Calculations on Al$_{2}$GaN$_{2}$As [No. 156] with PBE+D3(BJ) yield a heat of formation of -0.65 eV per atom. With DFT-PBEsol, we obtain for VSiC2 [P3m1] (on the lattice of MoSiC2) an average nearest-neighbor distance of 1.926 Å and a ⟨d⟩ from the V site to its 4 NNs of 1.987 Å. With revTPSS, we obtain for NiCu$_{7}$In$_{4}$ [No. 164] (at 12 GPa) a near-Fermi-level density of states (DOS, window half-width ≈ 0.4 eV) of 0.248 states/eV per atom. Calculations on TaNb3Se8 [P2/m] with DFT-r2SCAN yield a near-Fermi-level density of states (DOS, window half-width ≈ 0.4 eV) of 0.608 states/eV per atom. Calculations on BaSrHf2O6 [Fm-3m] with SevenNet-0 (machine-learned potential) yield an isotropic shear modulus μ (Hill approximation) of 98.19 GPa, a Hill Young's modulus E$_{H}$ of 245.9 GPa, an elastic stiffness coefficient c$_{11}$ of 322.1 GPa, an elastic stiffness coefficient c$_{12}$ of 86.96 GPa, an elastic stiffness coefficient c$_{44}$ of 87.03 GPa and a VRH Poisson's ratio of 0.252. With optB88-vdW, we obtain for TaNb$_{3}$N$_{4}$ [No. 166] a near-Fermi-level density of states (DOS, window half-width ≈ 0.2 eV) of 0.465 states/eV per atom. Calculations on A-type Lu$_{2}$O$_{3}$ with PW91 yield a theoretical band gap of 3.68 eV. As measured, Lu2O3 (cubic, Ia-3) has a band gap of 5.8 eV. Calculations on a 2D sheet of PtO$_{2}$ with rVV10 yield an E$_{vac}$ − E$_{CBM}$ of 5.25 eV. Calculations on TiSn3S4Se4 [P3m1] (+1% uniaxial strain along [0001]) with DFT (LDA) (remark: doubtful: the gap is so narrow that the bands may be crossed or inverted) yield a theoretical band gap of 0.05 eV. Calculations on HfGeSi$_{2}$O$_{8}$ [No. 119] with HSE06@PBE yield a theoretical band gap of 2.90 eV. With DFT-PBEsol, we obtain for Mn$_{2}$AlP$_{3}$ [No. 187] (at 9 GPa) a volume per atom of 12.6 A^3/atom. With optB88-vdW, we obtain for BaB$_{2}$ZrO$_{6}$ [No. 148] (-1% biaxial strain in the (0001) plane) an electron effective mass of 1.61 m_e.